{"compound": "removal of one neutral chlorine atom from gaseous HfF2Cl⁻ to leave HfF2⁻", "method": "ωB97M-V//ωB97X-D3(BJ)", "remark": "not checked against measurements", "energy of dissociation at 0 K [eV]": 5.49}
{"compound": "SiOBr⁺ → SiBr⁺ + O (gas phase)", "method": "ωB97M-V//ωB97X-D3(BJ)", "remark": "not checked against measurements", "energy of dissociation at 0 K [eV]": 3.62}
{"compound": "gas-phase fragmentation [FSO3H]⁻ (weakly associated fragments) → [SO2(OH)]⁻ + F", "system": "parent molecule: fluorosulfonic acid", "method": "ωB97M-V//ωB97X-D3(BJ)", "remark": "not checked against measurements", "energy of dissociation at 0 K [eV]": 3.38}
{"compound": "gas-phase fragmentation of the TiCl4(PH3)⁻ anion to TiCl4⁻ and neutral PH3", "method": "ωB97M-V//ωB97X-D3(BJ)", "remark": "not checked against measurements; far from the other functionals", "energy of dissociation at 0 K [eV]": 0.07}
{"compound": "formation of the PF3⁻ fragment ion from gas-phase Cr(PF3)3⁻ by neutral loss of Cr(PF3)2", "method": "ωB97M-V//ωB97X-D3(BJ)", "remark": "not checked against measurements; a ground state's spin is unsure", "energy of dissociation at 0 K [eV]": 3.03}
{"compound": "the gas-phase dissociation GeH2(py)⁻ → GeH(py)⁻ + H", "system": "py: pyridine", "method": "ωB97M-V//ωB97X-D3(BJ)", "remark": "not checked against measurements; spin-contaminated", "energy of dissociation at 0 K [eV]": 2.84}
{"compound": "WF5(SH)⁺ → WF4(SH)⁺ + F (gas phase)", "method": "ωB97M-V//ωB97X-D3(BJ)", "remark": "not checked against measurements", "energy of dissociation at 0 K [eV]": 3.02}
{"compound": "gas-phase dissociation SiH(NsBu2)⁻ → SiH + NsBu2⁻", "method": "ωB97M-V//ωB97X-D3(BJ)", "remark": "not checked against measurements; more diffuse functions might bind the anion more", "energy of dissociation at 0 K [eV]": 3.24}
{"compound": "gas-phase reaction TiF3(NH3)⁻ (weakly bound complex) → TiF3⁻ + NH3", "method": "ωB97M-V//ωB97X-D3(BJ)", "remark": "not checked against measurements; a ground state's spin is unsure; spin-contaminated", "energy of dissociation at 0 K [eV]": 0.22}
{"compound": "the gas-phase dissociation LaCl3(SMe2)⁺ → LaCl3 + Me2S⁺", "method": "ωB97M-V//ωB97X-D3(BJ)", "remark": "not checked against measurements", "energy of dissociation at 0 K [eV]": 0.73}
{"compound": "gas-phase dissociation SiF3(OPh)⁻ → SiF3 + OPh⁻", "method": "ωB97M-V//ωB97X-D3(BJ)", "remark": "not checked against measurements; the ion is at best metastable", "energy of dissociation at 0 K [eV]": 2.04}
{"compound": "removal of one neutral fluorine atom from gaseous SiFClI2⁻ to leave SiClI2⁻", "method": "ωB97M-V//ωB97X-D3(BJ)", "remark": "not checked against measurements", "energy of dissociation at 0 K [eV]": 4.50}